## bromellite (beryllium monoxide), V_{Be}-mediated Li_{Be} diffusion, path: the lowest for long-range travel within one plane, charge -3
hybrid DFT (HSE06) results
remark: the pair may not be bound; a rival form or path lies close; not checked against measurements
minimum eigenvalue of ΔPij = Pij(saddle) − ⟨Pij(ground state)⟩, averaged over orientations, P being the elastic dipole tensor (positive for expansion): -6.2 eV
middle principal value of the elastic dipole difference between the transition state and the orientational average of the ground state, positive for expansion: -1.7 eV
highest principal value of the activation elastic dipole tensor (saddle point minus orientation-averaged ground state, positive for expansion): 5.5 eV